DFT results

Task: estimate the PBEsol ΔSCF on r2SCAN+rVV10 geometries result for a surface Ti atom (bonded to 8 Si, and to Cl of the adsorbate; level with the adsorbate-free surface's top heavy atom; one of 3 alike) beside reacted WCl5 (split into Cl4W (on Si and Ti) and Cl (on Ti)) on clean C54-TiSi₂(001) (coverage 0.64 × 10¹⁴ cm⁻²) (remark: its lab check passed, but had no case like this; the thin slab distorts; the surface is metastable, as it has a lower form; its calibration, in a metal, may not carry over; other products may be lower).
Answer: EB(Ti 2p3/2) (EF = 0, calibrated to one experimental line) 453.93 eV

Task: estimate the r2SCAN ΔSCF on r2SCAN+rVV10 geometries result for a Ti atom (in Cl2Ti; bonded to 2 Cl, and to 3 N of the surface) of the adsorbed product of the step N-TiCl3* + H → N-TiCl2* + HCl (earlier: TiCl4 binds at N-H and loses Cl as HCl) on TiN(111) with a complete NH monolayer at the would-be N positions (coverage 1.08 × 10¹⁴ cm⁻²) (remark: its lab check passed, but had no case like this; an idealized termination; its calibration, in a metal, may not carry over; the product may have lower forms; less sure for a transition metal in a compound).
Answer: EB(Ti 2p3/2) (EF = 0, calibrated to one experimental line) 455.41 eV